Computed values

compound  space group  case  method  result  lab value
ZnSnO3  R32  -  r2SCAN meta-GGA  lattice constant a 5.264 Å; lattice constant c 14.22 Å  -
Mg2SnGe3O6  Cm  -  HSE06 hybrid DFT  median energy of the optical transitions 6.381 eV  -
LaPtNi3Pd  Imma  -  MACE-MPA-0 (machine-learned potential)  elastic Debye temperature 302.8 K  -
2H-SnS2  -  ultrathin sheet, thickness of 5 layers  HSE06@PBE  calculated band gap 2.35 eV  SnS2 (P-3m1): band gap 2.27 eV (monolayer)
CaAuAl  Pnma  neutral antisite Au on the Ca sublattice, calculated in a cell of 24 atoms  HSE06 hybrid DFT  density of states within about 0.4 eV of the Fermi level 0.331 states/eV per atom  -
In2Ga4AlAs7  R3m  -  HSE06 hybrid DFT  lattice constant a 4.104 Å; lattice constant c 70.54 Å  -
Ca2CoC  I-42d  -  mTASK  density of states within about 0.4 eV of the Fermi level 0.530 states/eV per atom  -
Zr2MoCu  -  (110) film, about 7 Å thick, with Ni for the outermost Cu  DFT-LDA  density of states within about 0.2 eV of the Fermi level 1.263 states/eV per atom  -
Ta3V2N5  P-6m2  C substituting for N (site 1 of 3), 1 in 20  HSE06 hybrid DFT  density of states within about 0.4 eV of the Fermi level 0.149 states/eV per atom  -
AuCu2Ag4In2  Cm  -  PET-OMat-S (machine-learned potential)  volume 17.5 Å³ per atom  -
2H-VSe2  -  ultrathin sheet, thickness of 2 layers  rVV10  net moment 0.32 μB per atom  -
La4O  Pm-3m  F on the O site, 25% F doping  r²SCAN+rVV10  density of states within about 0.4 eV of the Fermi level 1.076 states/eV per atom  -